1. RuO2/o-Hf0.5Zr0.5O2/RuO2 stack in short circuit ((001)-oriented Pca2_1 film, O-terminated (100) electrodes), 8 cation planes thick, ordered alloy, rutile RuO2 strained to fit the film, abrupt single-domain model, polarization counted from cubic fluorite, with 1/2 O removed and 1/2 N added for each outermost cation at its top interface, polarized away from the top interface, at the interface that the polarization points away from: r2SCAN+rVV10 (remark: not checked against measurements; an electrode reconstructed) Hf(film)–O(electrode) contacts per unit interface area 6.3 per nm², minimum Hf(film)–O(electrode) interatomic distance d_min 2.03 Å, mean contact distance between the film's hafnium and the electrode's oxygen atoms 2.22 Å, Zr(film)–O(electrode) contacts per unit interface area 5.0 per nm², minimum Zr(film)–O(electrode) interatomic distance d_min 2.04 Å, mean contact distance between the film's zirconium and the electrode's oxygen atoms 2.16 Å